DFT results

Within rev-vdW-DF2, the reaction Mo((CH3)3CN)(N(CH3)2)2* → Mo(N(CH3)2)2* + (CH3)3CN* on Mo(110) (remark: this method missed its lab check; the saddle has no imaginary mode on a rigid slab) is found to have an activation energy from the adsorbed reactant of 0.72 eV. C6H6* → cyclo[CCHCHCHCHCH]* + H* on the Ru(0001) surface was studied in rev-vdW-DF2 (remark: this method missed its lab check), where its activation energy from the adsorbed reactant equals 0.84 eV and its transition-state level on the energy profile, with the gas-phase reactant as zero equals -1.61 eV.